Computed values

Crystal & Space group & Theory & Remark & E_form [eV per atom] \\
\hline
Ti2NbVSe8 & Pmmm & PBE & doubtful: it includes the strain energy of another functional's geometry & -0.77 \\